Simulation summary

- Ca3PbSe4 (space group Pmmm), gap: HSE06, wavelength: 589, thickness: 500: r2SCAN with independent particles and HSE06's gap spread of the absorption onset energy E_onset between polarisations 0.58 eV, optical absorption coefficient α at 589 nm 0.00 per μm, theoretical maximum solar cell efficiency for a film 500 nm thick 10.2 %, high-frequency dielectric constant ε∞ in the independent-particle approximation 6.81